Calculated properties

Q: What does PBEsol on rescaled r2SCAN geometries give for an isolated [110] wire in vacuum, 0.86 nm in diameter, of Al3Ti (No. 139) (D022, Al15Ti5 per repeat unit, i.e. 20 atoms)?
A: The largest atomic magnetic moment is 0.92 μB, the lowest atomic magnetic moment (negative if opposed to the largest) is -0.43 μB and the net sum of the atomic magnetic moments (per 20-atom cell) is 0.82 μB.

Task: estimate the r2SCAN result for an O atom (bonded to 2 Ga and 1 Zn; 2.68 Å from the defect) at interstitial H (charge +1; as a hydroxyl; nearest metals Ga at 2.5 Å, Ga at 2.6 Å, Ga at 3.1 Å, Ga at 3.4 Å and Ga at 3.5 Å) in amorphous gallium-zinc oxide (5:1 Ga:Zn) (remark: such values missed their lab check; a learned potential made the glass).
Answer: quadrupole coupling C_Q of ¹⁷O 4.63 MHz and field-gradient asymmetry η 0.78

Task: estimate the PBEsol on HSE06 geometries result for a complex of a Ni interstitial and substitutional Zn (Ni(i)–Zn(Si)) in Si-I (charge -1, spin 1/2, about Cs symmetry, nucleus: Si with 4 Si at 2.33 to 2.45 Å and 1 Ni at 2.34 Å, 2.34 Å from the atom with the most spin, mean of 2 alike) (remark: the isotropic part lacks core polarization).
Answer: isotropic ²⁹Si hyperfine coupling a 7.96 MHz and axial ²⁹Si hyperfine coupling b (A∥ = a + 2b) 0.67 MHz

Task: estimate the LAK on r2SCAN geometries result for an O atom (bonded to 3 Ga; 3.78 Å from the defect) at an O vacancy holding one H (charge +1; as H on metal; the missing O was bonded to 1 In and 3 Ga; nearest metals Ga at 1.9 Å, Ga at 2.1 Å, Ga at 2.5 Å, In at 2.5 Å and Ga at 3.2 Å) in amorphous oxide with a metal composition of In:Ga:Zn = 1:4:1 (remark: such values missed their lab check; a learned potential made the glass).
Answer: quadrupole coupling C_Q of ¹⁷O 4.29 MHz

Q: What does r2SCAN give for an interstitial copper impurity in amorphous hydrogenated silicon-rich nitride (SiN:H, 13% H) (defect charge +1, ensemble average over cells) (remark: not checked against measurements; the glass is a bond-switching model; a lower path may be missing)?
A: The barrier to migrate 10 Å from its lowest site is 1.54 eV.

Q: What does LAK on r2SCAN geometries give for an O atom (bonded to 1 In and 3 Zn; 2.63 Å from the defect) at an O vacancy holding one H (charge +1; as H on metal; the missing O was bonded to 1 Ga and 3 Zn; nearest metals Zn at 2.0 Å, Zn at 2.2 Å, Ga at 2.3 Å, Zn at 2.7 Å and Zn at 3.3 Å) in amorphous oxide with a metal composition of In:Ga:Zn = 2:1:2 (remark: such values missed their lab check; a learned potential made the glass)?
A: The quadrupole coupling C_Q of ¹⁷O is 1.72 MHz.

Task: estimate the LDA result for CaTiO3 in the perovskite structure with 1 H_i and 1 Ti-site In per 8 f.u. (zero-stress geometry in P1, lowest-energy atomic arrangement found, axes chosen so that apc ≤ bpc ≤ cpc) (remark: not checked against measurements; includes local shifts around the defects).
Answer: mean polar displacement of Ti along a 0.014 Å, mean polar displacement of Ti along b 0.017 Å and mean polar displacement of Ti along c 0.070 Å

Task: estimate the r2SCAN on r2SCAN+rVV10 geometries result for one CO molecule in As2Se3 (amorphous) (at the migration bottleneck of one glass model, centred 2.27 Å from the nearest atom before gas insertion, tightest contact 2.84 Å from guest C to host As) (remark: not checked against measurements; a learned potential made the glass; one of the path's saddles is unconfirmed, so the barrier may be too low; a lower path may be missing).
Answer: barrier to permeation (highest point of the easiest path through the glass, relative to the free gas) 0.94 eV and barrier to diffusion (highest point of the easiest path through the glass, relative to the lowest site) 0.95 eV

Q: What does PBEsol ΔSCF on r2SCAN+rVV10 geometries give for a surface Pt atom (bonded to 2 H and 9 Pt; 0.1 Å above the adsorbate-free surface's top heavy atom) beside the adsorbed product of the step H2 → H* + H* (H2 dissociates at a bond to H) on bare Pt(111) (coverage 0.94 per nm²) (remark: the program warned about the relaxation's electronic state; the product may have lower forms)?
A: The core-level Pt 4f7/2 binding energy (from the Fermi level, calibrated to one measured line) is 70.94 eV and the core-level Pt 4f7/2 binding-energy shift (relative to the substrate's own line) is -0.12 eV.

Q: What does r2SCAN ΔSCF on HSE06 geometries give for a Zr atom (bonded to 6 O at 2.05 to 2.22 Å and 1 Cl at 2.40 Å; bonded to the added Cl; 1.7 Å into the orthorhombic Hf0.5Zr0.5O2 from the interface) at an O vacancy with added Cl (charge +1; 0.6 Å into the orthorhombic Hf0.5Zr0.5O2 from the interface) in a stack of interface model of orthorhombic Hf0.5Zr0.5O2(100) on a-SiO2 (remark: atoms' shifts narrowly missed their lab check; one small model of the interface; the alloy is an ordered stand-in)?
A: The core-level Zr 3d binding-energy shift (relative to the same atom without the defect) is 0.42 eV.

Task: estimate the HSE06 ΔSCF on r2SCAN geometries result for a complex of Y on the La site and Si on the La site (Y(La)–Si(La)) in hexagonal La2O3 (No. 164) (charge +1, atom: Y with 6 O at 2.23 to 2.48 Å, part of the defect) (remark: such values missed their lab check, which had only other elements).
Answer: core-level Y 3d binding-energy shift (relative to Y on La's site at charge 0) 0.15 eV

Q: What does r2SCAN give for an O atom (bonded to 1 In and 2 Ga at 1.82 to 2.05 Å) in amorphous oxide with a metal composition of In:Ga:Zn = 1:2:1 (quenched sample no. 7, free of defects) (remark: such values missed their lab check; a learned potential made the glass)?
A: The quadrupole coupling C_Q of ¹⁷O is 3.84 MHz and the field-gradient asymmetry η is 0.73.

Q: What does ωB97M-V/C-PCM//B3LYP-D4 give for the aqueous cleavage of the Si-O bond of Si(OH)2-O in the ring Si(OH)2O(SiH2O)3 (a cluster model of SiO2) by two HF (3 further explicit waters, etchant at 1 mol/L, its parts already together, associative path) (remark: this method missed its lab check; the change with temperature is unreliable)?
A: The log10 of the Eyring rate per bond in s⁻¹ (80 °C, 1 mol/L of preassociated etchant) is 1.8.

Task: estimate the harmonic transition-state theory on rev-vdW-DF2 result for Rh(hfac)* + H* to Rh* + Hhfac* on rhodium(100) (Hhfac: hexafluoroacetylacetone (enol), hfac: hexafluoroacetylacetonate) (remark: this method missed its lab check on barriers).
Answer: log10 of the backward rate constant in s⁻¹ (300 °C, per site at unit coverages) 4.4

Q: What does DD-r2SCAN + one-dimensional multiphonon theory with HSE06 coupling give for a Si-on-Hf antisite (Si(Hf)) in zircon-type HfSiO4 (total magnetic moment 1 μB for q = +1 and 0 μB for q = 0) (remark: the same atoms are lower as another defect; the carrier moves to other atoms on the way, and a lower barrier may exist; such values missed their lab check badly, and real capture can be far faster)?
A: The direct multiphonon capture cross-section at 300 K (hole capture at charge 0) is 1.4e-15 cm².

Q: What does HSE06 give for a complex of a vacant O site and Al on the Hf site (Va(O)–Al(Hf)) in baddeleyite-type HfO2 (O sublattice position coordinated by 3 Hf atoms, mean separation 2.08 Å, total spin magnetization 1 μB (charge state +2), 0 μB (charge state +1), metastable state of the +1 defect) (remark: such energies were too low in their lab check)?
A: The vertical emission energy if radiative (electron capture at charge +2) is 3.48 eV.

Q: What does r2SCAN give for a K interstitial (K(i)) in anosovite-type Ta3N5?
A: The Bader charge of the K atom (defect charge +1) is 0.70 e.

Task: estimate the binary-encounter-Bethe (BEB) theory on G0W0 levels//ωB97X-D3(BJ) result for gaseous InF2 (name: indium difluoride) (remark: not checked against measurements).
Answer: total electron-impact ionization cross section at 12 eV 0.103 Å², total electron-impact ionization cross section at 15 eV 0.461 Å², total electron-impact ionization cross section at 20 eV 1.63 Å², total electron-impact ionization cross section at 30 eV 3.41 Å², total electron-impact ionization cross section at 50 eV 5.48 Å² and total electron-impact ionization cross section at 70 eV 6.31 Å²

Q: What does r2SCAN give for Ag on the Al site (Ag(Al)) in rhombohedral perovskite LaAlO3 (remark: the spin is unsure)?
A: The unpaired electrons (charge +2) is 0.0, the unpaired electrons (charge +1) is 1, the unpaired electrons (charge 0) is 2, the unpaired electrons (charge -1) is 1, the unpaired electrons (charge -2) is 0.0 and the local moment on the Ag atom (charge +1, in its PAW sphere) is 0.35 μB.

Task: estimate the r2SCAN on r2SCAN+rVV10 geometries result for an Ir atom (bonded to 5 C, and to 3 Ir of the surface) of intact adsorbed (1,5-cyclooctadiene)(ethylcyclopentadienyl)iridium on adsorbate-free Ir(111) (adsorbed at a surface density of 0.63 × 10¹⁴ per cm²) (remark: partly dissociated, with a bond stretched by over 18%).
Answer: Bader charge of Ir (ground state) 0.41 e, Bader charge of Ir (with the core hole, counting its charge) 0.20 e and adsorbate's gain of Bader electrons with the core hole (which overstates the charge transfer) 1.03

Q: What does r2SCAN+rVV10 give for the etch step *AlF + *O + HF(g) → *AlF-F + *O-H (HF splitting its H-F bond) on fluorinated alpha-phase Al2O3(0001) carrying 5.1 on-top F and 5.1 bridging F per nm² (at a site with one Al that starts bonded to O at 1.78, O at 1.80, O at 1.88, O at 1.92, O at 1.97 and F at 1.89 Å, 1.37 nm² cell) (remark: not checked against measurements)?
A: The adsorption energy before reaction (negative if bound) is -0.92 eV.

Task: estimate the RPBE//rev-vdW-DF2 result for the reaction Al(EtCp)(CH3)2* → Al(CH3)2* + (EtCp)* on Al-terminated Ni2Al3(10-11).
Answer: energy of the transition state relative to the gas-phase reactant -0.16 eV

Q: What does rev-vdW-DF2//r2SCAN+rVV10 give for 4H-SiC(000-1) with one H on each top C atom, after adsorbing 12.2 H per nm² (lateral cell area of 0.98 nm²) (remark: a rebuilt layer, which a real surface needn't reach; on the hexagonally stacked one of this polytype's two terraces; r2SCAN+rVV10 missed its lab check on level shifts)?
A: The shift of the vacuum level from the unmodified surface (against the potential deep in the slab) is 0.66 eV.

Q: What does DD-r2SCAN give for Ge on Hf's site in HfZrO4 (Pc) (net spin 0 μB at charge 0 and 1 μB at charge -1) (remark: one charge is never the lowest (negative U); one vibration describes it poorly; the host also self-traps holes; such values missed their lab check)?
A: The emission width at 0 K (hole capture at charge -1) is 0.48 eV.

Task: estimate the rev-vdW-DF2 result for an ordered monolayer of the phosphonic acid C10H6F17O3P (R-PO(OH)2 → RPO3* + H2, R = 1H,1H,2H,2H-perfluorodecyl) on bare Ta(110) substrate (2.61 molecules/nm², 1 per cell) (remark: this kind of calculation missed its lab check; such changes were mostly too negative).
Answer: change in work function on coating -1.40 eV

Q: What does r2SCAN give for InAlP2 (P-4m2) with Cd on 6.25% of the Al sites (6.8×10²⁰ cm⁻³) (ordered alloy, periodic array of neutral dopants, at the undoped r2SCAN lattice, no spin-orbit coupling) (remark: the same calculation in HSE06 missed its lab check)?
A: The optical effective mass (undoped host with as many holes in rigid bands) is 0.661 m_e and the unscreened plasma energy (undoped host with as many holes in rigid bands) is 1.19 eV.

Q: What does r2SCAN+rVV10 give for the etch step *OH + *OH → *O + H2O(g) (H2O forming from OH and a neighbouring OH; once the site has reacted with 2 HF) on bare (110) facet of RuO2 (lateral cell area of 1.18 nm²) (remark: r2SCAN+rVV10's magnetism here may be an artefact)?
A: The Bader charge of the reacting H atom at the transition state is 0.62 e.

Q: What does DD-RSH-CAM give for a Si interstitial (Si(i)) in ordered GeSe0.25S0.75 (No. 2) (alloy with ordered site occupancies) (remark: a charge may not be stable; a lower state may be missing; this method missed its lab check)?
A: The transition level above valence band (+4/+2) is 0.20 eV and the transition level below conduction band (+4/+2) is 1.37 eV.

Task: estimate the LAK on r2SCAN geometries result for a Zn atom (bonded to 4 O; 3.57 Å from the defect) at interstitial H (charge -1; as H on metal; nearest metals In at 1.8 Å, Zn at 1.9 Å, Zn at 2.1 Å, In at 2.9 Å and In at 2.9 Å) in amorphous indium-zinc oxide (1:2 In:Zn) (remark: such values missed their lab check; a learned potential made the glass; usually not the lowest form at this charge).
Answer: quadrupole coupling C_Q of ⁶⁷Zn -15.0 MHz

Q: What does r2SCAN+rVV10 give for tetragonal (P42/nmc) ZrO2 with Sc on 12.5% of the cation sites and compensating vacancies on 3.12% of the O sites (clamped to the polar phase's (001) plane at 0% biaxial strain, in its own lowest orientation, one quasi-random Zr28Sc4O62 cell) (remark: not checked against measurements)?
A: The mean optical permittivity is 4.98.

Task: estimate the transition-state theory with Eckart tunneling on r2SCAN-D4//ωB97X-D3(BJ) result for the exchange reaction Si(CH3)4(g) + GeH4(g) → SiH(CH3)3(g) + GeH3CH3(g) (remark: not checked against measurements).
Answer: log10 of the rate constant in cm³ molecule⁻¹ s⁻¹ (100 °C, high-pressure limit) -59.3, log10 of the rate constant in cm³ molecule⁻¹ s⁻¹ (200 °C, high-pressure limit) -49.5, log10 of the rate constant in cm³ molecule⁻¹ s⁻¹ (300 °C, high-pressure limit) -43.1 and log10 of the rate constant in cm³ molecule⁻¹ s⁻¹ (400 °C, high-pressure limit) -38.5

Task: estimate the r2SCAN+rVV10 on rescaled r2SCAN geometries result for an I interstitial (I(i)) in OsAl (No. 221) (minimum-energy configuration, I_Al plus kicked-out Al, I coordination 8 Os + 7 Al, off-lattice host Al, μ_I from HI (reactant) and H2 (product)) (remark: not checked against measurements; the lowest interstitial has a host atom off its site, which may take a high barrier to reach; the small cell strains the interstitial, raising its energy).
Answer: solution energy (without zero-point energy) 10.26 eV and solution energy (with zero-point energy from r2SCAN) 10.28 eV